Simulation summary

## PdRb2I5 in C2/m
r2SCAN+rVV10 results
magnetization M: 0.00 μB/atom

## RuI3 in Pmmn
r2SCAN+rVV10 results
magnetization M: 0.00 μB/atom

## ScBr2Cl in C2/m
r2SCAN+rVV10 results
magnetization M: 0.00 μB/atom

## H6O2KAl3F12 in R-3m
r2SCAN+rVV10 results
magnetization M: 0.00 μB/atom

## Al2Fe9Ti7 in P-3m1
DFT (r2SCAN) results
remark: the magnetic order is undecided
magnetization M: 0.07 μB/atom

## Na2S in P42/mnm
DFT (r2SCAN) results
magnetization M: 0.00 μB/atom

## KPO3 in P21/c
DFT (r2SCAN) results
magnetization M: 0.00 μB/atom

## SnZnNiCa6 in Immm
DFT (r2SCAN) results
magnetization M: 0.00 μB/atom